{"formula": "ilmenite NiTiO3", "sg": "R-3", "xc": "RPA@r²SCAN", "remark": "not the ground state", "ΔE_f [eV atom⁻¹]": -2.38, "experiment": "formation enthalpy -1201 kJ/mol, or -2.4904 eV/atom (298 K)"}